Simulation summary

Os on Ti's site in rutile TiO2 (P42/mnm) (net spin 1 μB at charge -1 and 0 μB at charge -2) was studied in DD-r²SCAN (remark: the spin is unsure; depends on the cell's size; the host also self-traps holes; such values missed their lab check), where its photoluminescence linewidth at 0 K for recombination of a valence-band hole with the defect in charge state -2 equals 0.39 eV.
Within r²SCAN+rVV10, the ligand transfer F* + SiCl3(CH3) → Cl* + SiFCl2(CH3), which hands Cl to a top La atom (originally bonded to 9 F) on (0001)-oriented LaF3 surface (lateral cell area of 1.33 nm²) (remark: this method missed its lab check on barriers; other bonds change too) is found to have a ΔE‡ relative to the adsorbed state of 0.26 eV, a saddle-point energy relative to the separated reactants of -0.38 eV, an energy barrier of the back reaction from the adsorbed products of 0.95 eV and an overall barrier including desorption (largest rise from any state to a later one) of 0.71 eV.
Within ωB97X-D3(BJ), the transition state of the gas-phase oxidative addition IrCp + HI → IrHCpI (reaction in the triplet state) is found to have a modulus of the imaginary frequency ω‡ of 780 1/cm, a net charge of the first reactant fragment from Hirshfeld population analysis of -0.20 e and a Nα − Nβ on the first reactant fragment of 1.77.
Within ωB97M-V//ωB97X-D3(BJ), the reaction of WF6 with PH3 to form W(PH2)F5 and HF in the gas phase (remark: this method missed its lab check on activation energies) is found to have an enthalpy barrier at 298 K with respect to the free reactants on the singlet potential energy surface of 170.3 kJ/mol.
Within RPBE on r²SCAN geometries, Na interstitial in a-Ta4N5 (seeded in the largest open-volume sites and relaxed, site-averaged) (remark: the same calculation in r2SCAN missed its lab check; a learned potential made the glass; the glass settled further at some sites; an estimate, as the glass settled further at some sites; single hops understate the barrier to diffusion) is found to have a solution energy at the easiest hop's saddle against bulk Na of 2.37 eV.
Within r2SCAN, an O atom (bonded to 3 Ga at 1.82 to 1.98 Å) in amorphous phase of In-Ga-Zn-O with 1:2:1 cation stoichiometry (undefected host, quenched structure no. 8) (remark: such values missed their lab check; a learned potential made the glass) is found to have a ¹⁷O QCC (C_Q) of -2.75 MHz and a ηQ of 0.87.
Within BEEF-vdW on rescaled rev-vdW-DF2 geometries, inward diffusion of S at the Sc-terminated ScSi(010) surface (axes c < a < b, 1.7 S atoms/nm², from its most stable site on the surface to that up to 2.15 Å deep) (remark: not checked against measurements; run without spin, though it may be magnetic; a whole plane shifted sideways, so it may depend on the slab's size; a lower route may have been missed; the saddle leads to a state with a displaced host atom) is found to have an overall activation barrier Ea (not ZPE-corrected) of 4.03 eV.
Within transition-state theory on RPBE with r²SCAN+rVV10's prefactor, a single Ga adatom on the Cu(110) surface (remark: the same calculation in r2SCAN+rVV10 missed its lab check on barriers) is found to have a hopping rate per path in the easiest direction at 25 °C of 8.1e+08 s⁻¹, a hopping rate per path in the easiest direction at 100 °C of 4e+09 s⁻¹, a hopping rate per path in the easiest direction at 250 °C of 2.5e+10 s⁻¹ and a hopping rate per path in the easiest direction at 400 °C of 6.7e+10 s⁻¹.
the step in which adsorbed Rh(CH2CHCH2)(CO)2 and adsorbed O react to give adsorbed Rh(CH2CHCH)(CO)2 and adsorbed OH on Rh(100) was studied in RPBE//rev-vdW-DF2, where its barrier height from the separately adsorbed reactants equals 0.88 eV.
Within HSE06 on r²SCAN+rVV10 geometries, a substrate-free ZrO2 film with a thickness of 7 cation layers, cut parallel to the (101) plane of the polar Pca21 crystal (polar axis along c, clean surfaces) (remark: not checked against measurements; it may have no barrier to the lower form; only metastable; the k-mesh can miss a band edge) is found to have a depth of the conduction band minimum below the vacuum level of the positive polar face of 1.29 eV and a computed band gap Eg (counting any surface states) of 4.17 eV.
He bound to the Si vacancy in orthorhombic IrSi (Pnma, orthorhombic) (He with 6 Ir and 2 Si neighbors, including vacancy formation, chemical potentials from gaseous He and pure Si) was studied in PBEsol on rescaled r²SCAN geometries (remark: not checked against measurements), where its heat of solution without zero-point correction equals 5.18 eV and its energy of dissolution (r2SCAN ZPVE included) equals 5.25 eV.
Within r²SCAN+rVV10, monolayer GaS on a polar monolayer of α-In2Se3-type Ga2Te3 (2×2 on √3×√3 cells, rotated by 30°, the polar layer strained to fit, the polar layer's dipole towards GaS, which lies on its fourfold side) (remark: not checked against measurements) is found to have an interlayer binding energy of 12.11 meV Å⁻², a vertical separation between the closest atomic planes of neighboring layers of 3.670 angstrom, a V(top vacuum) − V(bottom vacuum) of 0.855 V and an electron transfer to GaS from the polar layer of 0.23 ×10¹² cm⁻².
Mg on Al's site in rhombohedral LaAlO3 (R-3c) (net spin 1 μB at charge 0 and 0 μB at charge -1) was studied in DD-r²SCAN (remark: such values missed their lab check), where its 1D effective phonon energy ħΩ, charge 0, 0/-1 CCD equals 29 meV, its Franck–Condon relaxation energy in charge state -1 after a vertical transition from charge state 0 equals 1.39 eV, its Huang-Rhys parameter for charge state -1, from the relaxed geometry of charge state 0 equals 34, its 1D effective phonon energy ħΩ, charge -1, 0/-1 CCD equals 35 meV and its 0 K emission peak width (FWHM) for capture of a CBM electron by the 0 charge state equals 0.64 eV.
Within HISS + one-dimensional multiphonon theory with HSE06 coupling, the V(Ga)-Mg(Ga) complex in wurtzite GaN (P63mc, hexagonal) (overall spin moment 2 μB when the defect charge is -2, 1 μB when it is -3) (remark: the pair isn't bound at some charges; from an extrapolated curve; other routes probably dominate; such values missed their lab check badly, and real capture can be far faster) is found to have a direct non-radiative multiphonon capture cross-section for holes at 300 K, defect initially in charge state -3 of 4.1e-24 cm².
Within DD-r²SCAN, H(i) in 2H-WS2 (overall spin moment 1 μB when the defect charge is 0, 0 μB when it is -1) (remark: from an extrapolated curve; such barriers missed their lab check, and real ones can be far lower) is found to have an Eb,n (classical, CC diagram, q = 0 before capture) of 0.11 eV.
interstitial O in a non-crystalline In-Ga-Zn mixed oxide (In:Ga:Zn = 2:3:1 by moles of metal) (site that relaxes to a peroxide ion in charge state 0, with one O bonded to Ga at 1.90 Å and In at 2.16 Å and the second O to Ga at 1.94 Å and Zn at 2.18 Å) was studied in HSE06 (remark: a learned potential made the glass; not checked against measurements, and a related check on crystals missed; the RPA puts such levels lower in energy; one site in one model; includes a lasting rearrangement of the glass), where its (0/2-) CTL below the CBM equals 1.38 eV.